Computed values

## Sc2Se3 (scandium(III) selenide) (space group P-3m1, no. 164), free-standing 2D crystal, 1 layer
DFT-LDA results
remark: doubtful: it includes the strain energy of another functional's geometry
heat of formation: -1.72 eV atom⁻¹

## HfP2O6F2 (space group P-3m1, no. 164)
r2SCAN+D3(BJ)-ATM results
heat of formation: -3.00 eV atom⁻¹

## Al4Se3STe2 (space group Cm, no. 8)
DFT (PBEsol) results
heat of formation: -0.73 eV atom⁻¹

## SnCs2Br4I2 (space group I4/mmm, no. 139)
SCAN+rVV10 results
remark: doubtful: it includes the strain energy of another functional's geometry
heat of formation: -1.48 eV atom⁻¹

## NiIr3 (space group I4/mmm, no. 139)
MACE-MPA-0 (machine-learned potential) results
heat of formation: 0.02 eV atom⁻¹

## FeV2S4 (space group C2/m, no. 12)
TM results
remark: doubtful: it includes the strain energy of another functional's geometry
heat of formation: -0.90 eV atom⁻¹

## SnGeS2Se2 (space group P222, no. 16)
DFT-LDA results
remark: doubtful: it includes the strain energy of another functional's geometry
heat of formation: -0.23 eV atom⁻¹

## Nb2Ti3ZrSb2 (space group I4mm, no. 107)
PET-OMat-S (machine-learned potential) results
heat of formation: -0.33 eV atom⁻¹

## Mg5SSe4 (space group Immm, no. 71)
DFT (PBEsol) results
heat of formation: -1.30 eV atom⁻¹

## Zr3Nb3GeSi2 (space group P-62m, no. 189)
HSE06 hybrid DFT results
heat of formation: -0.58 eV atom⁻¹

## Pd4LaSr3As4 (space group C2/m, no. 12)
HSE06 hybrid DFT results
heat of formation: -1.21 eV atom⁻¹

## ZnNi2Sc2 (space group Immm, no. 71)
SevenNet-l3i5 (machine-learned potential) results
heat of formation: -0.52 eV atom⁻¹

## ZnCd4Se4S (space group P1, no. 1)
PBEsol+D3(BJ) results
remark: doubtful: it includes the strain energy of another functional's geometry
heat of formation: -0.51 eV atom⁻¹

## AlCu3La2 (space group P63/mmc, no. 194)
vdW-DF2 results
remark: doubtful: it includes the strain energy of another functional's geometry
heat of formation: -0.24 eV atom⁻¹

## U2Ir2Sn (space group P4/mbm)
MS0 results
remark: doubtful: it includes the strain energy of another functional's geometry
heat of formation: -0.37 eV atom⁻¹

## TiWZr2Te8 (space group C2/m, no. 12), free-standing 2D crystal, 1 layer
MS-B86bl results
remark: doubtful: it includes the strain energy of another functional's geometry
heat of formation: -0.58 eV atom⁻¹

## Ag3Y3Cd2Mg4 (space group Imm2, no. 44)
DFT-LDA results
remark: doubtful: it includes the strain energy of another functional's geometry
heat of formation: -0.27 eV atom⁻¹

## HfFeGe (space group I4/mmm)
optB86b-vdW results
remark: doubtful: it includes the strain energy of another functional's geometry
heat of formation: -0.52 eV atom⁻¹

## Al2CdZnAg4Te8 (space group C2, no. 5)
rMS-RPBEl results
remark: doubtful: it includes the strain energy of another functional's geometry
heat of formation: -0.27 eV atom⁻¹

## Ga7N3Sb3As (space group P1, no. 1)
r2SCAN meta-GGA results
heat of formation: -0.13 eV atom⁻¹

## GaIn4N5 (space group Imm2, no. 44)
rev-vdW-DF2 results
remark: doubtful: it includes the strain energy of another functional's geometry
heat of formation: -0.09 eV atom⁻¹

## InHgCl (space group I4/mmm, no. 139)
r2SCAN+rVV10 results
heat of formation: -0.64 eV atom⁻¹

## Hf2S3Se (space group P-3m1, no. 164)
rev-vdW-DF2 results
heat of formation: -1.65 eV atom⁻¹

## Ru2ZrSi2 (space group I4/mmm, no. 139)
vdW-DF2 results
remark: doubtful: it includes the strain energy of another functional's geometry
heat of formation: -0.51 eV atom⁻¹